Calculated properties

Compound, Symmetry, Theory, Remark, Highest-frequency Γ mode without LO–TO splitting [1/cm]
Y2Cu2Ga, C2/c, PBEsol, without LO-TO splitting, 210
CsAgTeCl6, P312, SevenNet-l3i5 (machine-learned potential), without LO-TO splitting, 249
Al4N3P, P3m1, PET-MAD-S 1.6 (machine-learned potential), without LO-TO splitting, 774
CoPd2, Immm, EAM (force field), without LO-TO splitting, 222